Simulation summary

## BaSrPdAg [F-43m]
PBEsol results
density of states N(E) averaged over approximately EF ± 0.2 eV: 0.553 states/eV per atom
⟨vF⟩: 5.439 10⁵ m/s
Voigt–Reuss–Hill shear modulus: 15.10 GPa
E_VRH: 39.86 GPa
C11: 58.68 GPa
C12: 25.91 GPa

## PuIn [P4/mmm]
LDA results
magnetic moment: 2.8 Bohr magnetons per atom

## hexagonal HfZrB4 [P6/mmm]
SCAN+rVV10 results
density of states N(E) averaged over approximately EF ± 0.4 eV: 0.088 states/eV per atom

## Rb2NaHgF6 [Fm-3m], In substituting for Hg, 1 in 4
TASK results
remark: doubtful: the average over energy may be far from the value at the Fermi level itself, and can even change the other way
density of states N(E) averaged over approximately EF ± 0.4 eV: 0.402 states/eV per atom